Within PBEsol ΔSCF on r2SCAN geometries, As substituting for O (As(O)) in monoclinic ZrO2 (P21/c) (charge +1, on the O site with 3 Zr at 2.05 to 2.16 Å, atom: Zr with 6 O at 2.09 to 2.25 Å and 1 As at 2.54 Å, 2.4 Å from the defect) (remark: such values missed their lab check, which had only other elements; less sure, as charge may have moved towards the hole) is found to have a change in zirconium 3d binding energy from its perfect-crystal value of -0.60 eV.